{"compound": "anti-CdI2-type Ti2O", "system": "+2% uniaxial strain along [1-100]", "method": "GGA-PBEsol", "min. optical phonon freq. at Γ (imag. as negative) [cm-1]": 152.8}